Q: What does r²SCAN+rVV10 and r²SCAN give for ordered Cd0.75Zn0.25Se in P-43m?
A: The main Raman peak position is 51 1/cm, the area percentage of the strongest Raman peak is 74, the scattering efficiency of the strongest Raman line is 510 ×10⁻⁹ per cm per sr, the summed Raman efficiency ΣS_i (all peaks) is 680 ×10⁻⁹ per cm per sr and the isotropic average of the electronic dielectric tensor is 6.53.

Q: What does r²SCAN+rVV10 give for Laves phase Bi2Rb?
A: The main Raman peak position is 76 1/cm.

Task: estimate the r²SCAN+rVV10 and r²SCAN result for CsSmSiS4 in P212121.
Answer: main Raman peak position 404 1/cm, area percentage of the strongest Raman peak 33, scattering efficiency of the strongest Raman line 300 ×10⁻⁹ per cm per sr, summed Raman efficiency ΣS_i (all peaks) 900 ×10⁻⁹ per cm per sr and isotropic average of the electronic dielectric tensor 4.34

Task: estimate the DFT-r2SCAN result for Lu2O2S in P-3m1.
Answer: main Raman peak position 104 1/cm, area percentage of the strongest Raman peak 36, scattering efficiency of the strongest Raman line 100 ×10⁻⁹ per cm per sr, summed Raman efficiency ΣS_i (all peaks) 290 ×10⁻⁹ per cm per sr and isotropic average of the electronic dielectric tensor 4.90

Task: estimate the r²SCAN+rVV10 and r²SCAN result for ordered MgTe0.2Se0.8 in I-4m2.
Answer: main Raman peak position 327 1/cm, area percentage of the strongest Raman peak 23, scattering efficiency of the strongest Raman line 16 ×10⁻⁹ per cm per sr, summed Raman efficiency ΣS_i (all peaks) 67 ×10⁻⁹ per cm per sr and isotropic average of the electronic dielectric tensor 4.42

Q: What does DFT-r2SCAN give for BaSiO3 in C2/c?
A: The main Raman peak position is 961 1/cm, the area percentage of the strongest Raman peak is 21, the scattering efficiency of the strongest Raman line is 30 ×10⁻⁹ per cm per sr, the summed Raman efficiency ΣS_i (all peaks) is 140 ×10⁻⁹ per cm per sr and the isotropic average of the electronic dielectric tensor is 2.70.

Task: estimate the r²SCAN+rVV10 and r²SCAN result for MoO3 in Pc.
Answer: main Raman peak position 645 1/cm, area percentage of the strongest Raman peak 12, scattering efficiency of the strongest Raman line 2000 ×10⁻⁹ per cm per sr, summed Raman efficiency ΣS_i (all peaks) 16000 ×10⁻⁹ per cm per sr and isotropic average of the electronic dielectric tensor 5.52
In the lab, MoO3 (Pnma) shows an electronic permittivity of 5.31.

Task: estimate the DFT-r2SCAN result for SmPO4 in P6422.
Answer: main Raman peak position 1002 1/cm, area percentage of the strongest Raman peak 27, scattering efficiency of the strongest Raman line 43 ×10⁻⁹ per cm per sr, summed Raman efficiency ΣS_i (all peaks) 160 ×10⁻⁹ per cm per sr and isotropic average of the electronic dielectric tensor 2.78

Task: estimate the DFT-r2SCAN result for KNaTeO3·3H2O in P31c.
Answer: main Raman peak position 758 1/cm, area percentage of the strongest Raman peak 17, scattering efficiency of the strongest Raman line 84 ×10⁻⁹ per cm per sr, summed Raman efficiency ΣS_i (all peaks) 500 ×10⁻⁹ per cm per sr and isotropic average of the electronic dielectric tensor 2.62

Q: What does r²SCAN+rVV10 and r²SCAN give for Ga2Te3 in Imm2?
A: The main Raman peak position is 105 1/cm, the area percentage of the strongest Raman peak is 66, the scattering efficiency of the strongest Raman line is 27000 ×10⁻⁹ per cm per sr, the summed Raman efficiency ΣS_i (all peaks) is 41000 ×10⁻⁹ per cm per sr and the isotropic average of the electronic dielectric tensor is 9.66.

Task: estimate the r²SCAN+U and r²SCAN result for K2NiF4-type CoLaSrO4 in I4mm.
Answer: main Raman peak position 325 1/cm, area percentage of the strongest Raman peak 49, scattering efficiency of the strongest Raman line 4800 ×10⁻⁹ per cm per sr, summed Raman efficiency ΣS_i (all peaks) 9800 ×10⁻⁹ per cm per sr and isotropic average of the electronic dielectric tensor 5.54

Task: estimate the DFT-r2SCAN result for Sc2Ba2O5 in Pbam.
Answer: main Raman peak position 559 1/cm, area percentage of the strongest Raman peak 21, scattering efficiency of the strongest Raman line 99 ×10⁻⁹ per cm per sr, summed Raman efficiency ΣS_i (all peaks) 470 ×10⁻⁹ per cm per sr and isotropic average of the electronic dielectric tensor 4.10

Task: estimate the DFT-r2SCAN result for NiAs-type RhTe.
Answer: main Raman peak position 140 1/cm

Q: What does DFT-r2SCAN give for GaSrPO in P63mc?
A: The main Raman peak position is 286 1/cm, the area percentage of the strongest Raman peak is 41, the scattering efficiency of the strongest Raman line is 260 ×10⁻⁹ per cm per sr, the summed Raman efficiency ΣS_i (all peaks) is 630 ×10⁻⁹ per cm per sr and the isotropic average of the electronic dielectric tensor is 6.24.

Task: estimate the DFT-r2SCAN result for FeSi4P4 in P1.
Answer: main Raman peak position 312 1/cm, area percentage of the strongest Raman peak 10, scattering efficiency of the strongest Raman line 1400 ×10⁻⁹ per cm per sr, summed Raman efficiency ΣS_i (all peaks) 13000 ×10⁻⁹ per cm per sr and isotropic average of the electronic dielectric tensor 14.65

Q: What does DFT-r2SCAN give for Na2ZnO4H4 in P21/c?
A: The main Raman peak position is 3626 1/cm, the area percentage of the strongest Raman peak is 22, the scattering efficiency of the strongest Raman line is 61 ×10⁻⁹ per cm per sr, the summed Raman efficiency ΣS_i (all peaks) is 280 ×10⁻⁹ per cm per sr and the isotropic average of the electronic dielectric tensor is 2.50.